Calculated properties

With binary-encounter-Bethe (BEB) theory on Hartree-Fock orbitals with an ωB97M-V threshold, we obtain for gaseous Hf(NH2)4 (name: tetraamidohafnium) (remark: not checked against measurements; Hartree-Fock's electronic state may differ from DFT's) an electron-impact TICS at 70 eV of 15.0 Å², an electron-impact TICS at 100 eV of 14.7 Å², an electron-impact TICS at 200 eV of 11.8 Å², an electron-impact TICS at 500 eV of 7.02 Å² and an electron-impact TICS at 1000 eV of 4.27 Å². With RPBE ΔSCF on r2SCAN+rVV10 geometries, we obtain for a surface Al atom (bonded to 6 Ru and 2 Al, and to Cl and Mo of the adsorbate; level with the adsorbate-free surface's top heavy atom) beside reacted MoCl5 (split into Cl4Mo (on Al and Ru) and Cl (on Al and Ru)) on bare RuAl(110) surface (1.00 nm⁻² coverage) (remark: its lab check passed, but had no case like this; its calibration, in a metal, may not carry over; other products may be lower) an Al 2p3/2 core-electron binding energy (CEBE) from EF on a scale anchored to one measured line of 72.31 eV.